DFT results

low-density a-InGaZnO4 model with ρ = 5.24 g·cm⁻³, Zn atom (bonded to 3 O; to 4 O without the defect; 2.12 Å from the defect) at an O vacancy (charge 0; the missing O was bonded to 1 In and 2 Zn; nearest metals Zn at 1.6 Å, In at 1.8 Å, Zn at 2.1 Å, Zn at 3.8 Å and In at 4.0 Å) by r2SCAN (remark: such values missed their lab check; a learned potential made the glass) -> C_Q(⁶⁷Zn) 34.1 MHz, asymmetry parameter of the nuclear quadrupole interaction 0.55
zinc-blende Ge₀.₅Si₀.₅ (F4̄3m, cubic), Gd dopant on a Ge site by r2SCAN -> number of unpaired electrons outside 4f shells in charge state +1 0.0, number of unpaired electrons outside 4f shells in charge state 0 1, number of unpaired electrons outside 4f shells in charge state -1 0.0
N at the Σ3 (111)[1-10] symmetric tilt grain boundary in fcc Rh, substituting for Rh 3.3 Å from the boundary plane, one solute atom per 0.75 nm² by r2SCAN (remark: this method missed its lab check; the solute relaxes over 1 Å off that site) -> E_seg relative to an interstitial site in bulk Rh (negative if bound) 0.82 eV
monoclinic ZrO2 (P21/c), Mn on Zr's site, in its lowest form at each charge by HSE06 (remark: the supercell may bias an open shell's anisotropy; not checked against measurements) -> change in defect formation energy at -1.5% volumetric strain under hydrostatic deformation, charge state -2, Fermi level at the VBM 76 meV, change in defect formation energy at +1.5% volumetric strain under hydrostatic deformation, charge state -2, Fermi level at the VBM -52 meV, formation energy at -2% (001) biaxial strain relative to the unstrained crystal, charge state -2, Fermi level at the valence band maximum 305 meV, formation energy at +2% (001) biaxial strain relative to the unstrained crystal, charge state -2, Fermi level at the valence band maximum -228 meV, ΔE_f (q = -2, E_F = E_VBM) at -1% strain under uniaxial stress along [100] 87 meV, ΔE_f (q = -2, E_F = E_VBM) at +1% strain under uniaxial stress along [100] -88 meV
an interstitial O2 molecule in amorphous In-Zn oxide (In:Zn = 5:1), at a site beside a void where it rests at charge 0 as a triplet O2 molecule, with O bonded to no metal, and O bonded to no metal, Fermi level at the conduction band minimum, against O2 gas by r2SCAN (remark: a learned potential made the glass; not checked against measurements, and a related check on crystals missed; without dispersion; one site in one model; includes a lasting rearrangement of the glass) -> formation energy in charge state -1 0.47 eV
amorphous Si3N4 film surface with NH2 and NH site densities of 4.3 and 4.3 nm⁻², respectively, 3-hexyne adsorbed, simulation cell cross-section 1.16 nm² by transition-state theory on ωB97M-V//r2SCAN+rVV10 (remark: not checked against measurements; one patch of a glass that a learned potential made; the slab has a lower form) -> Arrhenius activation energy of molecular desorption at 250 °C 0.71 eV, log10 of the molecular desorption rate constant in s⁻¹ at 150 °C 8.4, log10 of the molecular desorption rate constant in s⁻¹ at 250 °C 10.0, log10 of the molecular desorption rate constant in s⁻¹ at 350 °C 11.1, log10 of the molecular desorption rate constant in s⁻¹ at 450 °C 11.9
W at the Σ7 (21-30)[0001] symmetric tilt grain boundary in hcp Ru, substituting for Ru, 1.64 solute atoms per nm² by r2SCAN + Landauer transport (remark: this method missed its lab check on pure metals' clean boundaries; may not be converged) -> excess specific resistance relative to the clean boundary 0.064 fΩ m², area-normalized resistance 0.640 fΩ m², mean electron reflection probability 48.4 %, specific Landauer conductance (per unit area) 0.7566 ×10¹⁵ S/m²
α-cristobalite SiO2(101) with 4.9 single silanols per nm², band of the symmetric Hf-C stretch of CH bonded to two C and Hf (mixed with the skeletal bend at N bonded to two C and Hf; skeletal bend at HfH bonded to five C, N and O; 2 modes per cell) at the reacting site after the step O-Hf(C5H5)(NMe2)2* → O-HfH(C5H5)(NMe2)* + MeN=CH2 (earlier: HfCp(NMe2)3 binds at O-H and loses NMe2 as HNMe2), 1.6 nm² cell by r2SCAN+rVV10 (remark: the product may have lower forms; less sure, as it couples to atoms that were held) -> participation of the named motion in the band 38 %
gas-phase oxidative addition RhCp + H2O → RhHCp(OH) by ωB97X-D3(BJ) -> Hirshfeld charge of Rh in the first reactant 0.23 e, bond distance d(O–H) (reactant 2, reacting bond) 0.96 Å, BO_Mayer(O–H) of the reacting bond in reactant 2 1.00, Hirshfeld charge on O in the second reactant -0.33 e
clean TiN(100) surface, reaction Mo(NtBu)2(NMe2)2 → Mo(NtBu)2(NMe2)* + NMe2* (Mo(NtBu)2(NMe2)2 = bis(tert-butylimido)bis(dimethylamido)molybdenum) at a full inhibitor layer of butanal (bound by butanal → C4H7O* + ½ H2; 5.6 per nm²), less one molecule per cell,, simulation cell cross-section 1.78 nm² by rev-vdW-DF2//r2SCAN+rVV10 (remark: not checked against measurements; a product has no bond to the surface, and might desorb) -> energy change of reaction from isolated reactants to adsorbed products 0.69 eV
(-111)-oriented monoclinic HfO2 after surface hydroxylation (2.3 × 10¹⁴ terminal and 2.3 × 10¹⁴ bridging OH groups/cm²), C atom (bonded to H and 3 F) of intact adsorbed CHF3, surface concentration Γ = 0.76 nm⁻² by HSE06 ΔSCF on r2SCAN+rVV10 geometries (remark: not checked against measurements; less sure, as electrons probably drifted into a level that the hole pulls down) -> C 1s XPS peak shift on the binding-energy scale (zero at C bonded to H and 3 F in gas-phase CHF3) -1.35 eV
decomposition of adsorbed CNH to adsorbed NH and adsorbed atomic carbon on Al/Ni-terminated NiAl(110) by harmonic transition-state theory on rev-vdW-DF2 (remark: this method missed its lab check on barriers) -> 200 °C forward rate constant, log10(k/s⁻¹) 2.5, 300 °C forward rate constant, log10(k/s⁻¹) 4.3, 400 °C forward rate constant, log10(k/s⁻¹) 5.6, lg(k_rev/s⁻¹) at 300 °C, site-normalised, unit coverages 1.4
two H sitting in one O vacancy of amorphous In-Ga-Zn oxide having In:Ga:Zn = 1:3:2, per-site values, averaged by r2SCAN (remark: a learned potential made the glass; not checked against measurements) -> E_a,min of a single metal-to-metal H hop, q = 0 0.63 eV, minimum activation barrier for one-step recombination of two metal-bound H into H2 at charge 0 1.32 eV, lowest one-step barrier height ΔE‡ from a pair of M–H species to M–H plus hydroxyl (q = 0) 1.41 eV
In-Ga-Zn oxide (amorphous, 5:1:3 metal atomic ratio), Zn atom (bonded to 4 O at 1.95 to 2.17 Å), pristine, quenched model 4 by HSE06 on r2SCAN geometries (remark: such values missed their lab check; a learned potential made the glass) -> C_Q(⁶⁷Zn) 29.7 MHz
MoF* → Mo* + F* on C-precovered Mo(110) (8.9 C/nm²), cell cross-section 1.12 nm^2 by harmonic transition-state theory on rev-vdW-DF2 (remark: this method missed its lab check on clean surfaces' barriers; the surface itself rearranges; the layer rearranges into a higher form than its reference, and a lower one may exist; the layer has a lower arrangement that the search missed; the barrier may be too high, as the path starts above the reactants' lowest state; may include a further rebuilding of the surface; the barrier may be too low, as DFT didn't follow the whole path) -> 200 °C forward rate constant, log10(k/s⁻¹) 2.7, 300 °C forward rate constant, log10(k/s⁻¹) 4.4, 400 °C forward rate constant, log10(k/s⁻¹) 5.6
reaction AlH2(iPr-amd)* → AlH(iPr-amd)* + H* on Al/Co-terminated CoAl(110), iPr-amd: N,N'-diisopropylacetamidinate by harmonic transition-state theory on rev-vdW-DF2 (remark: this method missed its lab check on barriers) -> lg(k_rev/s⁻¹) at 300 °C, site-normalised, unit coverages 12.3, log10 of the reactive sticking probability at 300 °C 0.0
am-In2O3, O atom (bonded to 4 In; 3.93 Å from the defect) at interstitial H (charge -1; as a hydroxyl; nearest metals In at 2.6 Å, In at 2.7 Å, In at 2.7 Å, In at 3.2 Å and In at 3.2 Å) by r2SCAN (remark: not checked against measurements; a learned potential made the glass; it may ionize in a larger cell; metals trap two of the electrons, and in HSE06 such forms are almost never as stable as charge +1; includes a lasting rearrangement of the glass; without the cell's charged background, about 0.2 eV higher per unit of positive charge; with the core hole its sign may differ) -> initial-state oxygen 1s core-electron binding energy minus its mean value in the film without defects 0.96 eV, defect-induced initial-state shift in the O 1s binding energy of the same atom 0.18 eV
CdTe (F-43m), intrinsic stacking fault on (111), under 2% compressive biaxial strain in the plane by LDA on r2SCAN geometries (remark: not checked against measurements) -> fault energy per unit area 10.4 mJ/m²
diamond cubic Si, Co(Si) by DD-RSH-CAM (remark: may be too deep; this method missed its lab check on levels) -> photoluminescence linewidth at room temperature for recombination of a valence-band hole with the defect in charge state -1 0.20 eV
In-Ga-Zn oxide (amorphous, 3:1:2 metal atomic ratio), In atom (bonded to 5 O at 2.07 to 2.28 Å), pristine, quenched model 1 by r2SCAN (remark: such values missed their lab check, which had only other elements; a learned potential made the glass) -> ¹¹⁵In quadrupolar coupling constant C_Q 94 MHz, asymmetry parameter of the nuclear quadrupole interaction 0.56
wurtzite Al0.67Sc0.33N doped with 8.33% Ga on the cation sites, (0001) film, -3% biaxial strain, one Al28Sc16Ga4N48 SQS, single-domain by r2SCAN+rVV10 (remark: not checked against measurements) -> e33 1.42 C/m², e31 -0.77 C/m², e15 -0.49 C/m², piezoelectric stress constant e31,f of a clamped thin film -1.44 C/m²
gas-phase dissociative electron attachment e⁻ + MoCl2(NCMe)2 → MoCl(NCMe)2 + Cl⁻, NCMe: acetonitrile by PBE0-D3(BJ)//ωB97X-D3(BJ) (remark: not checked against measurements) -> thermochemical threshold E_th(0 K) 1.02 eV
perovskite modification of LaLuO3, film orientation: (001), biaxial strain: -1%, space group: P21/m, axes: pseudocubic with a ≤ b, single domain, fixed strain, 0 K by r2SCAN+rVV10 with PBEsol's Born charges and ε∞ (remark: not checked against measurements) -> orientationally averaged static dielectric constant 28.2, static out-of-plane permittivity 29.0, static κ along the a axis 24.9, static relative permittivity along the b axis 30.9, static permittivity parallel to the c axis 28.9
vanadium on Hf's site beside a vacancy of S in free-standing monolayer 1T-HfS2 by r2SCAN+rVV10 (remark: not checked against measurements) -> E_bind (energy cost of separating the pair) for neutral defects 1.98 eV